rev-vdW-DF2 predicts that Rh–ring bond cleavage in Rh(cyclo[CCHCHCHCH])(CH2CHCHCH2)* on Rh(111) to give adsorbed Rh(CH2CHCHCH2) and adsorbed cyclo[CCHCHCHCH] has a Rh-C distance in the transition state (breaking bond) of 2.98 Å, a magnitude of the transition state's imaginary frequency (rigid slab) of 67 cm-1, a net Bader charge on the adsorbate in the transition state of -0.36 e and a zero-point correction to the forward barrier of -0.06 eV.